Simulation summary

According to r2SCAN+D3(BJ), AlSBr [Pmn21] (on the lattice of GaSBr) (remark: without LO-TO splitting) has a top zone-centre optical mode of 480 cm^-1.
At the DFT (PBEsol) level, orthorhombic AuAl [No. 62] shows a lowest optical phonon frequency at Γ (imaginary shown as negative) of 52.08 cm^-1.
According to optPBE-vdW, cubic trilithium antimonide (strained +2.4% in shear between [110] and [001]) has an energy difference ΔE with respect to the unstrained lattice of 1.501 meV per atom and a shear stress τ of 1.138 GPa.
According to rVV10, trigonal NbSn3S8 [No. 164] (under an applied pressure of 0.5 GPa) (remark: without LO-TO splitting) has a top zone-centre optical mode of 324 cm^-1.
At the PET-OMAD-S (machine-learned potential) level, Mo4SiC2P [P-6m2] shows a cell volume per atom of 12.4 Å3/atom.
In the lab, unstrained SiO2 (amorphous, fused quartz) shows a refractive index of 1.46 (visible). According to r2SCAN+D3(BJ), orthorhombic silicon(IV) oxide [No. 20] (+4.5% [001] uniaxial strain, lateral dimensions fixed) has a mean long-wavelength refractive index of 1.463.
At the PET-OMAD-S (machine-learned potential) level, tetragonal SrZnAsF [No. 129] (remark: without LO-TO splitting) shows a top zone-centre optical mode of 285 cm^-1.
According to BEEF-vdW, triclinic PSe2S3F [No. 1] (remark: doubtful: it relaxed to a cell whose proportions differ from the given one's by over 8%) has an electron effective mass of 1.11 mₑ.